Computed values

Task: estimate the PBEsol+D3(BJ)+U result for ZnCdSn2As4 in No. 82.
Answer: ΔE_mix vs. I-42d CdSnAs2 and I-42d ZnSnAs2 4.892 meV/atom